First-principles data

Compound	System	Method	Computed bandgap [eV]
melilite-type Be2Y2SiO7	(100) surface plane, 7.3 Å thin film	HISS	6.18